Calculated properties

We ran transition-state theory on rev-vdW-DF2//r2SCAN+rVV10 on the reaction [C6H4N3]* + RuO4 → [C6H4N3]O2RuO2* at a full inhibitor layer of benzotriazole (bound by benzotriazole + OH* → C6H4N3* + H2O; 2.1 per nm²), less one molecule per cell, on amorphous SiO$_{2}$ with 4.1 OH/nm² (A = 1.45 nm², P = 10 Pa) (remark: not checked against measurements; a higher saddle may lie on the way; an unconfirmed saddle; one patch of a glass that a learned potential made; the product can fall back, so it assumes a further step that takes 1 s; the reference layer relaxed to a lower form; the slab has a lower form; with estimated vibrations) and found that its log10 of the net rate per site in s⁻¹ at 150 °C, ignoring competing reactions is -5.6, its log10 of the net rate per site in s⁻¹ at 250 °C, ignoring competing reactions is -6.9 and its log10 of the net rate per site in s⁻¹ at 350 °C, ignoring competing reactions is -7.7.